First-principles data

formula & symmetry & system & functional & remark & result \\
\hline
amorphous Ga-Zn oxide (Ga:Zn = 1:1) & - & Zn atom (neighbours O at 1.96, 1.97, 2.04 and 2.05 Å; nearest metal Zn at 2.65 Å; 3.93 Å from the defect) at an O vacancy (charge +2; the missing O was bonded to 2 Ga and 1 Zn; nearest metals Ga at 3.0 Å, Zn at 3.0 Å, Ga at 3.0 Å, Ga at 3.0 Å and Ga at 3.7 Å) & LAK on r²SCAN geometries & such values missed their lab check; a learned potential made the glass; includes a lasting rearrangement of the glass & ⁶⁷Zn NQCC (C_Q) -17.2 MHz; electric field gradient asymmetry parameter 0.77 \\
H/Ge(111) at a coverage of one H on every top-layer Ge atom & - & etch step Br2(g) → Br (on a further Ge) + Br (on a further Ge), with the surface's Ge-Ge and Ge-Ge parted, and Ge-H formed (the first reaction of Br2 near the Ge-Ge back bond of (*Ge)GeBr3), A_cell = 1.25 nm² & r²SCAN+rVV10 & - & change Δp in the outward component of the cell's electric dipole moment from the starting surface to the activated complex -0.55 e Å; Hirshfeld charge of the reacting Ge in the TS 0.01 e; μ⊥(products adsorbed) − μ⊥(initial surface) per cell, positive toward the vacuum -0.16 e Å \\
amorphous In-Ga oxide (In:Ga = 3:1) & - & O atom (neighbours In at 2.12 Å (which has 5 O), In at 2.22 Å (6 O), In at 2.26 Å (6 O), In at 2.26 Å (6 O); 2.33 Å from the defect) at an O vacancy (charge +2; the missing O was bonded to 2 In and 1 Ga; nearest metals Ga at 2.3 Å, In at 2.5 Å, In at 2.5 Å, Ga at 2.6 Å and In at 2.9 Å), 1 eV broadening, energy scale calibrated to ZnO's measured peak & r²SCAN with half a core hole & not checked against measurements; a learned potential made the glass & σ_peak (O K-edge absorption, 1st of 2 peaks) 1.31 Mb; O K-edge XAS peak cross-section (peak 2 of 2) 0.99 Mb \\
In-Zn-O in the amorphous phase (In:Zn at. ratio 1:5) & - & Zn atom (bonded to 4 O; 3.72 Å from the defect) at interstitial H (charge -1; as a hydroxyl; nearest metals Zn at 2.3 Å, Zn at 2.3 Å, Zn at 2.5 Å, Zn at 2.5 Å and In at 2.6 Å) & r²SCAN & not checked against measurements; a learned potential made the glass; it may ionize in a larger cell; metals trap two of the electrons, and in HSE06 such forms are almost never as stable as charge +1; without the cell's charged background, about 0.2 eV higher per unit of positive charge; with the core hole its sign may differ & initial-state Zn 1s core-level binding energy shift relative to the Zn average in the defect-free film 0.09 eV; change in the atom's initial-state Zn 1s binding energy on introducing the defect 0.01 eV \\
H adatom on Ni-terminated δ-Ni2Si(100) (b < a < c setting) with 11.5 Si nm⁻² preadsorbed & - & slab cell with a surface area of 1.05 nm² & rev-vdW-DF2 & this method missed its lab check on clean surfaces; the surface itself rearranges; the layer rearranges into a higher form than its reference, and a lower one may exist & ΔEf (vs. H2(g)) -0.56 eV; adsorption energy relative to that on the clean surface (positive = destabilized) -0.29 eV \\
amorphous Si2N2O terminated with 1.7 NH2, 3.4 OH and 3.4 NH groups per nm² & - & etch step (*N)(*O)2SiF + H2O(g) → (*O)2SiF(OH) + *NH (H2O breaking the Si-N back bond), bond cleavage at the Si initially bound to F (1.59 Å), O (1.62 Å), O (1.62 Å) and N (1.70 Å), the broken bond being 1.70 Å long, 1.18 nm² cell & transition-state theory on rev-vdW-DF2//r²SCAN+rVV10 & r2SCAN+rVV10 missed its lab check on barriers; a lower path may exist; its edge-sharing tetrahedra may be unusually reactive; one patch of a glass that a learned potential made; one site of one small amorphous model; the path runs on past a lower adduct; the surface is metastable, as it has a lower form & base-10 logarithm of the reaction rate in s⁻¹ per unoccupied site, starting from the gaseous reactant at 1 Torr and 250 °C -5.3; base-10 logarithm of the reaction rate in s⁻¹ per unoccupied site, starting from the gaseous reactant at 1 Torr and 600 °C -2.3; base-10 logarithm of the first-order rate constant in s⁻¹ for reaction of the adsorbed reactant at 25 °C -12.2; base-10 logarithm of the first-order rate constant in s⁻¹ for reaction of the adsorbed reactant at 250 °C -1.6; base-10 logarithm of the first-order rate constant in s⁻¹ for reaction of the adsorbed reactant at 600 °C 4.1 \\
C-type yttrium oxide & - & (Ca_Y + F_O) complex, charge 0, on the Y site with 6 O at 2.28 Å, atom: Ca with 5 O at 2.29 to 2.36 Å and 1 F at 2.43 Å, part of the defect & HSE06 ΔSCF on r²SCAN geometries & such values missed their lab check, which had only other elements & ΔEB(Ca 2p) relative to Ca_Y (q = -1) 0.52 eV \\
stibnite Sb2S3 & Pnma & P on S's site, on the 4c site with 3 Sb neighbours at a mean 2.72 Å & DD-RSH-CAM & an unsure finite-size correction; this method missed its lab check & transition level (+5/-1) above Ev 0.69 eV; transition level (+5/-1) below Ec 1.12 eV \\